DFT results

According to B2GP-PLYP-D3(BJ)//ωB97X-D3(BJ), the gas-phase dissociative ionization e⁻ + ReO2F → ReO2 + F⁺ + 2 e⁻ (remark: not checked against measurements) has a thermochemical threshold at 0 K of 23.51 eV.

At the r²SCAN-D4//ωB97X-D3(BJ) level, the gas-phase dissociative ionization e⁻ + MoCl3(NMe2) → MoCl3 + NMe2⁺ + 2 e⁻ (remark: not checked against measurements; a ground state's spin is unsure; the ion is taken intact, though it has a lower isomer) shows a thermochemical threshold at 0 K of 11.47 eV.

According to r²SCAN+rVV10 with HSE06 band edges, Hf substituting for In (Hf_In) in InSb (chemical potentials referenced to the elemental phases) (remark: an unsure finite-size correction; not checked against measurements) has a formation energy with the Fermi level at midgap of 0.67 eV and a defect charge state q (EF at midgap) of 1 e.

According to r²SCAN on HSE06 geometries, interstitial Ta in diamond cubic Si (space group Fd-3m) (charge +1, spin 1, about C3v symmetry, nucleus: Si with 4 Si at 2.33 to 2.46 Å and 1 Ta at 2.44 Å, 2.44 Å from the atom with the most spin) (remark: the ground state is unsure; sensitive to the k-mesh) has a site spin magnetisation (Voronoi-cell integration) of 0.039 electrons.